Computed values

crystal  symmetry  functional  result
AgRuF5  C2/c  r²SCAN  effective mass of holes at 2° to the bc-plane normal 2.8 m_e; mh* (2° from c) 15 m_e
potassium beryllium oxalate (K2Be(C2O4)2)  No. 62  r²SCAN  m*h,a 8.5 m_e; effective mass of holes in the b direction 14 m_e; c-axis hole mass mh,c 48 m_e
Li8TiO6  No. 185  r²SCAN  ab-plane hole mass 6.2 m_e; c-axis hole mass mh,c 20 m_e
Ca3Cu2Br8  No. 12  r2SCAN+rVV10  effective mass of holes in the b direction 13 m_e; mh at 2° to [100] 20 m_e